{"formula": "F-modified hydroxylated m-HfO2(-111) (2.3 terminal + 2.3 bridging OH/nm², 3.1 OH/nm² replaced by F)", "case": "recoil ejection of Hf from the surface, Hf launched straight out along the surface normal, 6×Hf-O + 1×Hf-F bonds, 2.01 Å under the highest atom, A = 1.31 nm², T = 0 K", "xc": "r²SCAN", "mean Hf–O anchoring bond length, pre-kick [Å]": 2.13, "Hf–F internuclear separation for the bond holding it to the surface before the recoil is applied [Å]": 2.54, "Bader partial charge on the recoil hafnium atom before it is kicked [e]": 2.67, "mean Bader charge on the bonded F neighbors before the kick [e]": -0.78, "mean Bader charge on the bonded O neighbors before the kick [e]": -1.31}